Formula, Symmetry, Method, Bulk modulus B [GPa]
OsPTa, P-62m, PET-MAD-S 1.6 (machine-learned potential), 256
B2BrI5, Pm, rVV10, 10
HgPb2Cl4, C2/m, DFT (PBEsol), 10
BaMgN2Rh2, P4/mmm, DFT (PBEsol), 100
PtW, P4/nmm, DFT (PBEsol), 298
Cu3In2O6Rh, C2/m, PET-OMAD-S (machine-learned potential), 142
Hf2GaC, R3m, PET-OMAD-S (machine-learned potential), 130
S2Sb4Se3Te, Pm, PET-MAD-S 1.6+D3(BJ) (machine-learned potential), 23